Computed values

Calculations on tetragonal ScAgSn$_2$ in P4/mmm, No. 123 with DFT-r2SCAN yield an optical dielectric constant (real part, 633 nm) of -8.5 and an imaginary dielectric function ε$_2$(633 nm) of 25. With DFT-r2SCAN, we obtain for hexagonal YNi$_3$Al$_2$ in P6/mmm, No. 191 an optical dielectric constant (real part, 633 nm) of -4.8 and an imaginary dielectric function ε$_2$(633 nm) of 9.0. Calculations on LaRh3GaB in Cmcm with DFT-r2SCAN yield an optical dielectric constant (real part, 633 nm) of 1.6 and an imaginary dielectric function ε$_2$(633 nm) of 20. Calculations on hexagonal Mg$_{14}$ZnSn in P$\bar{6}$m2, No. 187 with DFT-r2SCAN yield an optical dielectric constant (real part, 633 nm) of -33 and an imaginary dielectric function ε$_2$(633 nm) of 15. With DFT-r2SCAN, we obtain for La2CoAu in R-3m an optical dielectric constant (real part, 633 nm) of -7.0 and an imaginary dielectric function ε$_2$(633 nm) of 24. Calculations on tetragonal LaNb$_2$Ir$_2$ in I4/mmm, No. 139 with DFT-r2SCAN yield an optical dielectric constant (real part, 633 nm) of 8.0 and an imaginary dielectric function ε$_2$(633 nm) of 25. Calculations on monoclinic CH$_5$S in Cc, No. 9 with r2SCAN+rVV10 yield an optical dielectric constant (real part, 633 nm) of -0.48 and an imaginary dielectric function ε$_2$(633 nm) of 0.15. Calculations on rhombohedral Sc$_8$CTe$_3$Se$_3$ in R$\bar{3}$m, No. 166 with DFT-r2SCAN yield an optical dielectric constant (real part, 633 nm) of -0.40 and an imaginary dielectric function ε$_2$(633 nm) of 7.5. Calculations on tetragonal SrRhAgAs in P4/nmm, No. 129 with DFT-r2SCAN yield an optical dielectric constant (real part, 633 nm) of -3.3 and an imaginary dielectric function ε$_2$(633 nm) of 9.5. With DFT-r2SCAN, we obtain for orthorhombic Zr$_2$NiAs in Amm2, No. 38 an optical dielectric constant (real part, 633 nm) of 6.8 and an imaginary dielectric function ε$_2$(633 nm) of 23. With DFT-r2SCAN, we obtain for ScPd3In2 in P-3m1 an optical dielectric constant (real part, 633 nm) of -2.6 and an imaginary dielectric function ε$_2$(633 nm) of 9.4. Calculations on LaNiPdAl5 in Imm2 with DFT-r2SCAN yield an optical dielectric constant (real part, 633 nm) of 3.9 and an imaginary dielectric function ε$_2$(633 nm) of 24.